trigonal Co2NiAl3 in P-3m1, trigonal, neutral nickel vacancy (V_Ni), 36-atom supercell
functional: r2SCAN+rVV10
density of states within about 0.4 eV of the Fermi energy: 0.370 states/eV per atom
spin polarization ratio near the Fermi energy: 14.41 %
largest local spin magnetic moment μ_spin: 0.881 μ_B

monoclinic Ta3NbTi2C6 in Pm, monoclinic, neutral tantalum vacancy (V_Ta) (site 1 of 3), 24-atom supercell
functional: PBE
density of states within about 0.4 eV of the Fermi energy: 0.252 states/eV per atom

tetragonal LaFeSi in P4/nmm, tetragonal, substitutional chromium impurity at the iron site (Cr_Fe), 1 out of 8
functional: PBE
density of states within about 0.4 eV of the Fermi energy: 0.867 states/eV per atom
spin polarization ratio near the Fermi energy: -11.33 %
net spin magnetic moment per cell: 3.47 μ_B
largest local spin magnetic moment μ_spin: 2.190 μ_B

tetragonal MnGaGe in P4/nmm, tetragonal
functional: vdW-DF-C09
density of states within about 0.4 eV of the Fermi energy: 0.574 states/eV per atom
spin polarization ratio near the Fermi energy: -17.41 %
largest local spin magnetic moment μ_spin: 2.028 μ_B
expt.: ordered moment = 1.66 μB (Cu2Sb type, for Mn, M(I) site)

orthorhombic TaW2MoS8 in Pmm2, orthorhombic
functional: rVV10
density of states within about 0.4 eV of the Fermi energy: 0.218 states/eV per atom

In2NAs in P-4m2
functional: RPBE
remark: doubtful
density of states within about 0.4 eV of the Fermi energy: 0.124 states/eV per atom

HfZr2TaS8, neutral S vacancy (site 2 of 4) in a sheet, 24-atom cell
functional: PBEsol
remark: doubtful
density of states within about 0.4 eV of the Fermi energy: 0.408 states/eV per atom

rhombohedral ordered Hf0.6Zr0.4N in R-3m, rhombohedral
functional: PBE
density of states within about 0.4 eV of the Fermi energy: 0.315 states/eV per atom

cubic MgLaAuAl in F-43m, cubic, neutral lanthanum-on-aluminum antisite defect (La_Al), 32-atom supercell
functional: PBE
density of states within about 0.4 eV of the Fermi energy: 0.512 states/eV per atom

monoclinic ordered Ga0.25Al0.75As in C2/m, monoclinic, substitutional selenium impurity at the arsenic site (Se_As) (next to 3 Al and 3 Ga), doped with 25% selenium and biaxially strained by -1.2% in the (11-20) plane
functional: PBEsol
density of states within about 0.4 eV of the Fermi energy: 0.186 states/eV per atom

tetragonal ordered In0.5Ga0.5N in P4/mmm, tetragonal
functional: r2SCAN+D4
remark: doubtful
density of states within about 0.4 eV of the Fermi energy: 0.059 states/eV per atom

hexagonal ZrMoS4 in P-6m2, hexagonal, neutral sulfur-on-molybdenum antisite defect (S_Mo), 54-atom supercell
functional: r2SCAN+D3(BJ)
density of states within about 0.4 eV of the Fermi energy: 0.274 states/eV per atom

CaF2-type NiSi2, substitutional palladium impurity at the nickel site (Pd_Ni), 1 out of 8
functional: PBE
density of states within about 0.4 eV of the Fermi energy: 0.309 states/eV per atom

monoclinic HfVTi2Si8 in Cm, monoclinic
functional: revPBE
density of states within about 0.4 eV of the Fermi energy: 0.386 states/eV per atom

rhombohedral W3CrMo2N6 in R3, rhombohedral
functional: PBE
density of states within about 0.4 eV of the Fermi energy: 0.536 states/eV per atom

monoclinic ordered NiSi0.25Ge0.75 in Pm, monoclinic
functional: PBEsol
density of states within about 0.4 eV of the Fermi energy: 0.309 states/eV per atom

hexagonal NbWS4 in P-6m2, hexagonal, substitutional phosphorus impurity at the sulfur site (P_S) (next to 3 W), 1 out of 16
functional: PBE
remark: doubtful
density of states within about 0.4 eV of the Fermi energy: 0.465 states/eV per atom

rhombohedral Mn3Fe3Si2 in R3m, rhombohedral, substitutional aluminum impurity at the silicon site (Al_Si) (next to 6 Fe and 2 Mn), 1 out of 8
functional: r²SCAN
density of states within about 0.4 eV of the Fermi energy: 0.898 states/eV per atom
spin polarization ratio near the Fermi energy: -13.85 %
net spin magnetic moment per cell: 52.2 μ_B
largest local spin magnetic moment μ_spin: 2.671 μ_B

NbWMo2Se8 in P-6m2, S substituting for Se (site 4 of 4), 1 in 24
functional: rev-vdW-DF2
density of states within about 0.4 eV of the Fermi energy: 0.248 states/eV per atom

rutile-type RuO2, neutral oxygen vacancy (V_O), 24-atom supercell
functional: PBEsol
density of states within about 0.4 eV of the Fermi energy: 0.699 states/eV per atom

Hf3Zr2C5 in C2/m
functional: PBEsol
density of states within about 0.4 eV of the Fermi energy: 0.157 states/eV per atom

fcc Pd, neutral oxygen at an interstitial site (O_i), 27-atom supercell
functional: LDA
remark: doubtful
density of states within about 0.4 eV of the Fermi energy: 1.484 states/eV per atom

cubic RuCoAl2 in Fm-3m, cubic, neutral aluminum-on-ruthenium antisite defect (Al_Ru), 32-atom supercell
functional: r2SCAN+rVV10
density of states within about 0.4 eV of the Fermi energy: 0.304 states/eV per atom

trigonal NbMo2 in P-3m1, trigonal, substitutional tantalum impurity at the niobium site (Ta_Nb), 16.7% Ta-doped
functional: PBEsol
density of states within about 0.4 eV of the Fermi energy: 0.562 states/eV per atom

Hf5ZrN6 in P-6m2, B substituting for N (site 1 of 3), 5.56% B
functional: PBEsol
density of states within about 0.4 eV of the Fermi energy: 0.248 states/eV per atom

hexagonal Sr2Sc2CAs2 in P-6m2, hexagonal
functional: PBEsol
density of states within about 0.4 eV of the Fermi energy: 0.459 states/eV per atom

B2 TiRu in Pm-3m, neutral Ti vacancy, 32-atom cell
functional: r²SCAN
density of states within about 0.4 eV of the Fermi energy: 0.342 states/eV per atom

hexagonal WMo2TaN4 in P-6m2, hexagonal, neutral tungsten-on-molybdenum antisite defect (W_Mo), 32-atom supercell
functional: LDA
density of states within about 0.4 eV of the Fermi energy: 0.333 states/eV per atom

B32 NaTl
functional: PBEsol
density of states within about 0.4 eV of the Fermi energy: 0.352 states/eV per atom

monoclinic SnSi5GeC5 in Pm, monoclinic
functional: PBE
density of states within about 0.4 eV of the Fermi energy: 0.081 states/eV per atom
formation energy referenced to the Pm phases of SnSi5Ge6 and SnSi5C6: 243.3 meV atom⁻¹

hexagonal Nb3S4 in P6_3/m, hexagonal, neutral helium at an interstitial site (He_i), 28-atom supercell
functional: r2SCAN+SOC
density of states within about 0.4 eV of the Fermi energy: 0.400 states/eV per atom

rhombohedral Li2AuAlAs2 in R3m, rhombohedral, substitutional cadmium impurity at the lithium site (Cd_Li) (10-fold site), 25% Cd-doped
functional: PBEsol
density of states within about 0.4 eV of the Fermi energy: 0.243 states/eV per atom